Simulation summary

Q: What does r²SCAN+rVV10 give for dimorphite (As$_{4}$S$_{3}$)?
A: The shear modulus is 6 GPa and the Young's modulus is 16 GPa.

Task: estimate the r²SCAN+U result for FeCoLi$_{2}$O$_{4}$ [P2/m, no. 10].
Answer: shear modulus 89 GPa and Young's modulus 219 GPa

Task: estimate the r²SCAN+rVV10 result for Na$_{3}$C$_{4}$S [P3m1, no. 156].
Answer: shear modulus 32 GPa and Young's modulus 80 GPa

Q: What does r2SCAN give for Au$_{2}$MgY [Fm-3m, no. 225]?
A: The shear modulus is 21 GPa and the Young's modulus is 58 GPa.

Q: What does r2SCAN give for FeGe2 [I4/mcm]?
A: The shear modulus is 88 GPa and the Young's modulus is 212 GPa.

Q: What does r2SCAN give for B$_{2}$O$_{3}$ [Aea2, no. 41]?
A: The shear modulus is 182 GPa and the Young's modulus is 432 GPa.
When B2O3 (amorphous, glass) is measured, the shear modulus is 6.7 GPa (ultrasonic) and the Young's modulus is 17.4 GPa (ultrasonic).

Task: estimate the r2SCAN result for Cs4BaSr3As4O12 [P3].
Answer: shear modulus 20 GPa and Young's modulus 49 GPa

Q: What does r²SCAN+U give for Cr$_{16}$O$_{25}$ [P-3, no. 147]?
A: The shear modulus is 74 GPa and the Young's modulus is 197 GPa.

Task: estimate the r2SCAN result for Hf2Ni2GaAs [I-42d].
Answer: shear modulus 86 GPa and Young's modulus 217 GPa

Task: estimate the r2SCAN result for PbPtTi$_{6}$ [Pm-3, no. 200].
Answer: shear modulus 71 GPa and Young's modulus 181 GPa

Q: What does r2SCAN give for LuY2Ga3O9 [P63cm]?
A: The shear modulus is 83 GPa and the Young's modulus is 215 GPa.

Task: estimate the r2SCAN result for Be$_{2}$Pd [P6$_{3}$/mmc, no. 194].
Answer: shear modulus 70 GPa and Young's modulus 186 GPa

Q: What does PBEsol give for Ga$_{2}$Be$_{2}$O$_{5}$ [Ima2, no. 46]?
A: The shear modulus is 77 GPa and the Young's modulus is 201 GPa.

Task: estimate the r²SCAN+rVV10 result for In$_{3}$BiTe$_{2}$ [P-3m1, no. 164].
Answer: shear modulus 21 GPa and Young's modulus 55 GPa

Task: estimate the r²SCAN+rVV10 result for In$_{2}$ZnGeN$_{4}$ [Pc, no. 7].
Answer: shear modulus 73 GPa and Young's modulus 192 GPa

Task: estimate the r²SCAN+rVV10 result for Mn$_{7}$Sb$_{2}$S$_{10}$ [C2/m, no. 12].
Answer: shear modulus 30 GPa and Young's modulus 75 GPa